First-principles data

r2SCAN + one-dimensional multiphonon theory with HSE06 coupling gives a Ni-for-Hf substitution in HfSiO4 (I41/amd, No. 141) (net spin 3 μB at charge -1 and 2 μB at charge -2) (remark: a real capture probably passes through an excited state; from an extrapolated curve; other routes probably dominate; such values missed their lab check badly, and real capture can be far faster) a direct MPE hole capture cross section at 300 K (initial charge -2) of 8.2e-19 cm². r2SCAN + one-dimensional multiphonon theory with HSE06 coupling gives a complex of a Be-for-Ga substitution and a Ca-for-Ga substitution in wurtzite GaN (P63mc, No. 186) (net spin 1 μB at charge -1 and 0 μB at charge -2) (remark: the pair isn't bound at some charges; depends on where the coupling is taken; such values missed their lab check badly, and real capture can be far faster) an electron capture cross-section σn at 300 K via direct multiphonon emission, defect charge q = -1 before capture of 2.8e-20 cm².